Simulation summary

Within r2SCAN+rVV10, a (201)-oriented monoclinic thallium arsenic selenide surface [Cm, No. 8] is found to have a γ_surf of 0.31 J/m^2. Within r²SCAN, the (110) surface of La2Rh2Sn [P4/mbm] is found to have a γ_surf of 1.01 J/m^2.